## vacuum-separated Hf0.5Zr0.5O2 (111) slab containing 5 cation planes and constructed from the nonpolar orthorhombic structure (space group Pbcn), indexed on a 4.9 × 5.7 × 5.2 Å cell, Hf and Zr in alternate planes, at -1.5% biaxial strain, bare
r²SCAN on r²SCAN+rVV10 geometries results
remark: not checked against measurements; it may have no barrier to the lower form; only metastable
γ_surf (mean of both faces, relative to the equally strained crystal): 1.46 J/m^2
energy relative to the unstrained bulk monoclinic (P21/c) phase: 557.2 meV per cation
vacuum level of the positively polarized surface relative to the negatively polarized surface: 0.11 eV